First-principles data

[DFT-r2SCAN] Hf7N (P63/mmc), (10-13) surface: surface energy = 2.1 J/m²
[DFT-HSE06] cubic lithium calcium copper oxide (LiCa₃Cu₁₂O₁₆) (Fm3̄): density = 5.67 g/cm³, energy above competing phases = 54 meV/atom